Calculated properties

Hf3Zr3N6SO2 [Cm] / PBEsol / enthalpy of formation -2.06 eV/atom
Ba2SnPbS4 [P21] / r²SCAN / enthalpy of formation -1.53 eV/atom
stishovite (silicon(IV) oxide) [P4$_2$/mnm] / revPBE (remark: doubtful: it includes the strain energy of another functional's geometry) / enthalpy of formation -2.41 eV/atom [experiment: formation enthalpy = -874.4 kJ/mol (stishovite, 298 K)]
luzonite-type Ga$_3$InP$_4$ / SCAN / enthalpy of formation -0.40 eV/atom
ZnCd$_3$Te$_4$ [P$\bar{4}$3m] / PET-MAD-S 1.6+D3(BJ) (machine-learned potential) / enthalpy of formation -0.54 eV/atom
γ-sodium aluminum dioxide / PBE / enthalpy of formation -2.56 eV/atom [experiment: NaAlO2 (Pna21): formation enthalpy = -1133.1 kJ/mol (298 K)]
Sn$_2$SiGeO$_8$ [Immm] / PBE / enthalpy of formation -1.79 eV/atom
BiInAuNi$_2$ [P3m1] / LDA (remark: doubtful: it includes the strain energy of another functional's geometry) / enthalpy of formation 0.01 eV/atom
CrWN$_2$ [P3m1] / r²SCAN (remark: doubtful: it includes the strain energy of another functional's geometry) / enthalpy of formation -0.39 eV/atom
MoWS$_2$Se$_2$ [Pm] / r2SCAN+D3(BJ) / enthalpy of formation -0.85 eV/atom
Ga6NP2As3 [Cm] / PET-MAD-S 1.6 (machine-learned potential) / enthalpy of formation -0.35 eV/atom
AgCuAl [C2/m] / PBEsol / enthalpy of formation -0.07 eV/atom
Al$_{10}$InMg [C2/m] / MACE-MPA-0 (machine-learned potential) / enthalpy of formation 0.05 eV/atom
GaCa$_2$Sb [Amm2] / PBEsol / enthalpy of formation -0.73 eV/atom
Al$_2$GaScN$_4$ [Pm] / LDA / enthalpy of formation -1.50 eV/atom
Ti$_2$ZrHfO$_8$ [P2] / PBE (remark: doubtful: it includes the strain energy of another functional's geometry) / enthalpy of formation -3.21 eV/atom